Formula & Symmetry & Case & Method & Remark & Formation energy [eV] \\
\hline
In3Ga2Al3P8 & Pm & neutral O interstitial, 32-atom cell, from the pure elements & HSE & doubtful: it includes the strain energy of another functional's geometry & -1.93 \\